formula; space group; case; functional; remark; formation energy [eV]
NaLiO; P6_3/mmc; neutral lithium vacancy (V_Li), 24-atom cell, from the pure elements; PBE; -; 2.92
SrZn13; Fm-3c; neutral zinc vacancy (V_Zn) (12-fold site), 28-atom cell, Sr-rich; PET-OMat-S (machine-learned potential); -; -0.22
Ag4Bi4Se7S; R3m; neutral silver vacancy (V_Ag) (next to 1 S and 5 Se), 32-atom cell, from the pure elements; PBEsol; -; 0.13
Ta3Ge2Si4; C2; neutral germanium antisite on the tantalum site (Ge_Ta) (10-fold site), 27-atom cell, from the pure elements; PBEsol; doubtful: it includes the strain energy of another functional's geometry; 3.94
Ca3GeO; Imma; neutral calcium vacancy (V_Ca) (11-fold site), 30-atom cell, from the pure elements; r2SCAN+D3(BJ)-ATM; doubtful: it includes the strain energy of another functional's geometry; 2.46
ilmenite-type MgGeO3; -; neutral magnesium vacancy (V_Mg), 40-atom cell, from the pure elements; SevenNet-l3i5 (machine-learned potential); -; 7.93
Co3NiSi8; Pm-3m; neutral Si vacancy, 24-atom cell, from the pure elements; SevenNet-l3i5 (machine-learned potential); -; 1.65
TiNbCo4; F-43m; neutral niobium antisite on the titanium site (Nb_Ti), 24-atom cell, from the pure elements; PBEsol; -; 0.47
ordered Cd0.6Zn0.4O; R-3m; neutral oxygen vacancy (V_O) (site 2 of 3), 30-atom cell, from the pure elements; PBEsol; -; 3.20
Hf3N4; Fd-3m; neutral Hf interstitial, 28-atom cell, N-rich; PET-OMat-S+D3(BJ) (machine-learned potential); -; 7.99
ScTaN2; P63/mmc; neutral N vacancy, 32-atom cell, from the pure elements; SevenNet-0 (machine-learned potential); -; 3.65
B2NP; Cm; neutral B vacancy (site 2 of 6), 24-atom cell, from the pure elements; LDA; doubtful: it includes the strain energy of another functional's geometry; 2.19
ordered Ga0.5Al0.5N; P3m1; neutral aluminum antisite on the gallium site (Al_Ga), under +0.5% of biaxial strain in the (0001) plane, 36-atom cell, from the pure elements; SevenNet-l3i5 (machine-learned potential); -; -1.90
ordered CoGe0.25Si0.75; R3; neutral silicon antisite on the germanium site (Si_Ge), 32-atom cell, from the pure elements; PBE; -; -0.91
NaBiSSe; R3m; neutral bismuth antisite on the selenium site (Bi_Se), 28-atom cell, from the pure elements; MACE-MPA-0 (machine-learned potential); -; 1.96
Li2TaNbO6; R3; neutral lithium antisite on the tantalum site (Li_Ta), 40-atom cell, from the pure elements; WC; doubtful: it includes the strain energy of another functional's geometry; 13.67
Li2BiAsO6; R3; neutral bismuth self-interstitial (Bi_i), 40-atom cell, from the pure elements; PBE; -; -0.70
zinc-blende InAs; -; neutral copper in an interstitial position (Cu_i), 32-atom cell, In-rich; LDA; doubtful: it includes the strain energy of another functional's geometry; 1.01
ordered Mg0.75Cd0.25F2; Pmmm; neutral fluorine vacancy (V_F) (site 2 of 4), 36-atom cell, from the pure elements; SevenNet-l3i5 (machine-learned potential); -; 5.19
Ti2HfCN2; P3m1; neutral titanium vacancy (V_Ti) (next to 6 N), under +2.4% of biaxial strain in the (0001) plane, 24-atom cell, from the pure elements; PBE; doubtful: it includes the strain energy of another functional's geometry; 3.86
ordered WS1.5Se0.5; P3m1; neutral sulfur vacancy (V_S) (site 3 of 3), 24-atom cell, from the pure elements; LDA; doubtful: it includes the strain energy of another functional's geometry; 3.74
InAl4P3As2; R3m; neutral aluminum antisite on the phosphorus site (Al_P) (next to 3 Al and 1 In), 40-atom cell, from the pure elements; PBE; doubtful; 3.31
MoW2N3; R32; neutral boron in an interstitial position (B_i), 24-atom cell, from the pure elements; r²SCAN; doubtful; 3.14
VTiSi2; Pmmm; neutral titanium vacancy (Vac_Ti), 32-atom cell, from the pure elements; PBE; -; 2.09
CuPt-ordered In0.5Ga0.5As; R3m; neutral indium antisite on the arsenic site (In_As) (next to 1 Ga and 3 In), 28-atom cell, from the pure elements; LDA; doubtful: it includes the strain energy of another functional's geometry; 2.21
NaLiTaNbO6; R3; neutral oxygen self-interstitial (O_i), 40-atom cell, from the pure elements; PBEsol; doubtful: it includes the strain energy of another functional's geometry; 1.15
ordered In0.4Al0.6Sb; Cm; neutral indium vacancy (V_In) (site 1 of 2), 30-atom cell, from the pure elements; PET-OMat-S+D3(BJ) (machine-learned potential); -; 1.87
HfTiSi3Ge; Cm; neutral Si vacancy (next to 1 Ge, 1 Si and 4 Ti), 24-atom cell, from the pure elements; PET-OMat-S (machine-learned potential); -; 0.62
Ti2CuAl; Cmmm; neutral copper vacancy (V_Cu), 32-atom cell, from the pure elements; revTPSS; doubtful: it includes the strain energy of another functional's geometry; 2.22
RuPd2NiGe2; P-4m2; neutral Ge vacancy, 24-atom cell, from the pure elements; r²SCAN; -; 2.85
In3AlAsSb3; R3m; neutral arsenic antisite on the indium site (As_In) (site 1 of 3), 32-atom cell, from the pure elements; PET-MAD-S 1.6 (machine-learned potential); -; 0.33
NaMnSb; P4/nmm; neutral antimony antisite on the sodium site (Sb_Na), 24-atom cell, from the pure elements; PBEsol; -; 1.31